DFT results

| Compound | Symmetry | Case | Theory | Remark | Result |
|---|---|---|---|---|---|
| rhombohedral Ga2O3 (gallium oxide) | R-3c | α-Al2O3 structure type, tensile axis ∥ [2-1-10], other σ_ij = 0 | RPBE | - | true tensile stress σ at ε = 10.6% 17.6 GPa |
| TiN (titanium nitride) | Fm-3m | ordered alloy with Cr on 1 of 8 Ti sites, neutral Ti7CrN8 cell of symmetry Fm-3m, in tension along [100], other stresses relaxed | GGA-PBEsol | - | true tensile stress σ at ε = 12.5% 29.5 GPa; true tensile stress σ at ε = 15% 29.9 GPa; true tensile stress σ at ε = 17.5% 30.3 GPa; true tensile stress σ at ε = 20% 30.2 GPa; true tensile stress σ at ε = 22.5% 29.7 GPa |
| hexagonal WC (tungsten carbide) | P-6m2 | structure type WC, tensile axis ∥ [0001], other σ_ij = 0 | RPBE | past the first instability in r2SCAN | true tensile stress σ at ε = 15% 85.1 GPa; true tensile stress σ at ε = 17.5% 92.0 GPa; true tensile stress σ at ε = 20% 96.6 GPa; true tensile stress σ at ε = 22.5% 99.3 GPa; true tensile stress σ at ε = 25% 100.5 GPa; true tensile stress σ at ε = 27.5% 100.9 GPa |
| hexagonal Be (beryllium) | P6_3/mmc | tensile loading in the [0001] direction, uniaxial stress state | r²SCAN | - | true tensile stress σ at ε = 15% 24.8 GPa; true tensile stress σ at ε = 17.5% 24.9 GPa; true tensile stress σ at ε = 20% 24.8 GPa; true tensile stress σ at ε = 22.5% 24.6 GPa; true tensile stress σ at ε = 25% 24.1 GPa |
| orthorhombic Rh2Si | Pnma | isostructural with Co2Si, axes chosen so that b < a < c, pulled parallel to [100], only the axial stress nonzero | r²SCAN | - | true tensile stress σ at ε = 1% 0.85 GPa; true tensile stress σ at ε = 2.5% 2.03 GPa; true tensile stress σ at ε = 5% 3.66 GPa; true tensile stress σ at ε = 7.5% 5.11 GPa; true tensile stress σ at ε = 10% 6.67 GPa; true tensile stress σ at ε = 12.5% 8.48 GPa |
| trigonal La2O3 (lanthanum oxide) | P-3m1 | A-type structure, pulled in tension along [2-1-10], other stress components fully relaxed | GGA-PBEsol | past the first instability in r2SCAN | true tensile stress σ at ε = 7.5% 6.51 GPa; true tensile stress σ at ε = 10% 8.47 GPa; true tensile stress σ at ε = 12.5% 10.4 GPa; true tensile stress σ at ε = 15% 12.1 GPa; true tensile stress σ at ε = 17.5% 13.5 GPa; true tensile stress σ at ε = 20% 14.7 GPa |
| Mo | Im-3m | ordered alloy with Si on 1 of 16 Mo sites, neutral Mo15Si cell of symmetry Pm-3m, in tension along [100], other stresses relaxed | GGA-PBEsol | - | true tensile stress σ at ε = 1% 3.38 GPa; true tensile stress σ at ε = 2.5% 8.04 GPa; true tensile stress σ at ε = 5% 14.8 GPa; true tensile stress σ at ε = 7.5% 19.9 GPa; true tensile stress σ at ε = 10% 23.7 GPa; true tensile stress σ at ε = 12.5% 25.1 GPa |
| NiAl3 | Pnma | cementite-type structure, axes c < a < b, in tension along [100], other stresses relaxed | GGA-PBEsol | - | true tensile stress σ at ε = 15% 11.7 GPa |
| Cu (copper) | Fm-3m | ordered alloy with Pt on 1 of 16 Cu sites, Cu15Pt (neutral, Im-3m), loaded in tension along [110] with the transverse and shear stresses relaxed | RPBE | - | true tensile stress σ at ε = 1% 1.18 GPa; true tensile stress σ at ε = 2.5% 2.62 GPa; true tensile stress σ at ε = 5% 4.06 GPa; true tensile stress σ at ε = 6.2% 4.44 GPa; true tensile stress σ at ε = 7.5% 4.55 GPa; true tensile stress σ at ε = 8.8% 4.51 GPa |
| cubic ZrN (zirconium nitride) | Fm-3m | tensile loading in the [221] direction, uniaxial stress state | RPBE | - | true tensile stress σ at ε = 30% 43.6 GPa; true tensile stress σ at ε = 32.5% 43.2 GPa; true tensile stress σ at ε = 35% 42.5 GPa |
| cubic V (vanadium) | Im-3m | tensile loading in the [111] direction, uniaxial stress state | r²SCAN | - | true tensile stress σ at ε = 7.5% 3.75 GPa; true tensile stress σ at ε = 10% 5.62 GPa; true tensile stress σ at ε = 12.5% 9.01 GPa; true tensile stress σ at ε = 15% 12.7 GPa; true tensile stress σ at ε = 17.5% 16.3 GPa; true tensile stress σ at ε = 20% 19.8 GPa |
| cubic Co (cobalt) | Fm-3m | tensile loading in the [110] direction, uniaxial stress state | GGA-PBEsol | past the first instability in PBEsol | true tensile stress σ at ε = 6.2% 12.8 GPa; true tensile stress σ at ε = 7.5% 13.6 GPa; true tensile stress σ at ε = 8.6% 13.9 GPa; true tensile stress σ at ε = 10% 13.5 GPa; true tensile stress σ at ε = 12.5% 9.50 GPa |